Calculated properties

LDA predicts that a neutral Si vacancy in Ge2SiN4 [Cc] (28-atom cell, from the pure elements) (remark: doubtful: it includes the strain energy of another functional's geometry) has a defect formation energy of 10.8 eV.
PET-OMAD-S (machine-learned potential) predicts that a neutral nitrogen vacancy in ZrN [I4/mmm, No. 139] (32-atom supercell at +3% equibiaxial strain parallel to (001), Zr-rich growth conditions) has a defect formation energy of -0.8 eV.
PET-MAD-S 1.6 (machine-learned potential) predicts that a neutral tungsten vacancy in WGeSi [I4mm, No. 107] ((001) biaxial strain ε = -1%, 27-atom cell, relative to the pure elements) has a defect formation energy of 2.5 eV.
r²SCAN gives the neutral boron interstitial in simple cubic Ge (32-site supercell, all Δμ = 0 relative to the elemental phases) a defect formation energy of 2.1 eV.
PET-OMat-S (machine-learned potential) gives a neutral Ta vacancy in TaSiAs [P4/nmm] (24-atom cell, from the pure elements) a defect formation energy of 3.7 eV.
LDA predicts that a neutral palladium vacancy in MgCu2-type BaPd<sub>2</sub> (24-atom host supercell, Ba-rich regime) (remark: doubtful: it includes the strain energy of another functional's geometry) has a defect formation energy of 0.8 eV.
r²SCAN predicts that a neutral hafnium-on-tungsten antisite in HfWN<sub>2</sub> [P-6m2, No. 187] (36-site supercell, all Δμ = 0 relative to the elemental phases) has a defect formation energy of -3.1 eV.
PBE+D3(BJ) gives a neutral tungsten vacancy (next to 1 S and 5 Se) in WSSe [Cm, No. 8] (24-site supercell, all Δμ = 0 relative to the elemental phases) a defect formation energy of 4.8 eV.
LDA predicts that a neutral H interstitial in CaZnBiF [P4/nmm] (32-atom cell, from the pure elements) (remark: doubtful: it includes the strain energy of another functional's geometry) has a defect formation energy of 0.2 eV.
MACE-MPA-0 (machine-learned potential) gives a neutral Ge-on-Si antisite (site 5 of 10) in GeSi5 [Cm] (36-atom cell, Ge-rich) a defect formation energy of 0.1 eV.
PBE predicts that a neutral arsenic vacancy (next to 6 Te) in ordered AsSbSe<sub>0.5</sub>Te<sub>2.5</sub> [Cm, No. 8] (30-site supercell, all Δμ = 0 relative to the elemental phases) has a defect formation energy of 1.0 eV.
r²SCAN+D3(BJ) gives neutral interstitial germanium in MgGeN<sub>2</sub> [R3m, No. 160] (28-site supercell, all Δμ = 0 relative to the elemental phases) (remark: doubtful: it includes the strain energy of another functional's geometry) a defect formation energy of 4.0 eV.
SevenNet-0 (machine-learned potential) predicts that a neutral indium-on-gallium antisite in InGaAlSb<sub>3</sub> [Imm2, No. 44] (30-site supercell, all Δμ = 0 relative to the elemental phases) has a defect formation energy of 0.1 eV.
PBE+D3 predicts that a neutral H interstitial in Au [Fm-3m] (27-atom cell, from the pure elements) (remark: doubtful: it includes the strain energy of another functional's geometry) has a defect formation energy of 0.8 eV.
PBEsol predicts that the neutral hydrogen interstitial in ordered Sn<sub>0.5</sub>Ge<sub>0.25</sub>Si<sub>0.25</sub> [P3m1, No. 156] ((0001) biaxial strain ε = -0.75%, 36-atom cell, relative to the pure elements) (remark: doubtful: it includes the strain energy of another functional's geometry) has a defect formation energy of 0.9 eV.
PET-OMat-S (machine-learned potential) predicts that the neutral carbon interstitial in TaMoN<sub>2</sub> [P-3m1, No. 164] (32-site supercell, all Δμ = 0 relative to the elemental phases) has a defect formation energy of 3.9 eV.